Computed values

| Crystal | Case | Functional | Remark | Lower limit of log10 of the uptake rate on TiN(100) over that on Si₃N₄ at 150 °C | Lower limit of log10 of the uptake rate on TiN(100) over that on Si₃N₄ at 250 °C | Lower limit of log10 of the uptake rate on TiN(100) over that on Si₃N₄ at 350 °C | Upper limit of log10 of the uptake rate on TiN(100) over that on Si₃N₄ at 150 °C | Upper limit of log10 of the uptake rate on TiN(100) over that on Si₃N₄ at 250 °C | Upper limit of log10 of the uptake rate on TiN(100) over that on Si₃N₄ at 350 °C |
|---|---|---|---|---|---|---|---|---|---|
| clean TiN(100) slab versus an a-Si₃N₄ slab with mixed termination (4.3 NH₂ + 4.3 NH per nm²) | initial uptake of tricarbonyl(trimethylenemethane)ruthenium after the inhibitor hexafluoroacetylacetone (enol) (100 Pa; a layer with a one-molecule gap in each cell wherever it stays), precursor pressure of 10 Pa | transition-state theory on optB88-vdW//r²SCAN+rVV10 (no better than guessing on published processes) | r2SCAN+rVV10 missed its lab check on sticking probabilities; first steps on ideal surfaces, not a film's selectivity; one patch of a glass that a learned potential made; the limits are for a further step that takes 1 s or no time; the slab has a lower form; this approach missed its lab check on selectivity; uptake on Si3N4 may be too low; uptake on TiN(100) is rough | -15.1 | -14.7 | -14.4 | -3.9 | -1.0 | 0.0 |